Calculated properties

Crystal  Space group  Method  Result
Ca₂NCl  R-3m  r²SCAN shifted to the HSE06 gap  n_o(589 nm) 2.11; index of refraction for c-polarized light (589 nm) 2.12
LuI₃  R-3  r²SCAN+rVV10 shifted to the HSE06 gap  n_o(589 nm) 2.21; index of refraction for c-polarized light (589 nm) 2.17
In₂USnO₈  Cmmm  r²SCAN shifted to the HSE06 gap  a-axis refractive index at 589 nm 2.12; real part of the refractive index for E ∥ b at 589 nm 2.00; index of refraction for c-polarized light (589 nm) 2.18
Tl₂PaF₇  C2/c  r²SCAN shifted to the HSE06 gap  index of refraction for c-polarized light (589 nm) 1.80; real part of the refractive index for E ∥ b at 589 nm 1.85; refractive index n at 589 nm for polarisation normal to (100) 1.85
RbLiSnS₂  C2/m  r²SCAN+rVV10 shifted to the HSE06 gap  589 nm refractive index along an indicatrix axis inclined at 7° to a 2.25; real part of the refractive index for E ∥ b at 589 nm 2.40; refractive index at 589 nm for light polarized nearly perpendicular to the ab plane 2.62
KAg₂AsCl₆  R3  r²SCAN+rVV10 shifted to the HSE06 gap  n_o(589 nm) 2.07; index of refraction for c-polarized light (589 nm) 2.03
Li₃Ho₃ZrS₈  R-3m  r²SCAN shifted to the HSE06 gap  n_o(589 nm) 2.63; index of refraction for c-polarized light (589 nm) 2.43
VF₄  Pbam  r²SCAN+U+rVV10 shifted to the HSE06 gap  a-axis refractive index at 589 nm 1.75; real part of the refractive index for E ∥ b at 589 nm 1.70; index of refraction for c-polarized light (589 nm) 1.66
C₈H₁₆CuN₈Ni  P-1  r²SCAN+rVV10 shifted to the HSE06 gap  refractive index n for 589 nm light polarised at 46° to the c axis 1.61; real part of the refractive index at 589 nm with the electric field 23° off the b axis 1.71; refractive index n for 589 nm light polarised at 45° to the c axis 1.76
Pb₂Cu(AsO₄)₂  C2/m  r²SCAN shifted to the HSE06 gap  index of refraction for c-polarized light (589 nm) 1.87; refractive index n at 589 nm for polarisation normal to (100) 1.91; real part of the refractive index for E ∥ b at 589 nm 1.94
K2FeNp3O12  C2/m  r²SCAN shifted to the HSE06 gap  real part of the refractive index for E ∥ b at 589 nm 2.13; refractive index at 589 nm for light polarized nearly perpendicular to the ab plane 2.14; 589 nm refractive index along an indicatrix axis inclined at 5° to a 2.16
SrZnOTe  P212121  r²SCAN shifted to the HSE06 gap  a-axis refractive index at 589 nm 2.41; real part of the refractive index for E ∥ b at 589 nm 2.60; index of refraction for c-polarized light (589 nm) 2.43